PW91 predicts that Sb4AlGaN3P3 [P3m1] has a calculated band gap of 0.00 eV.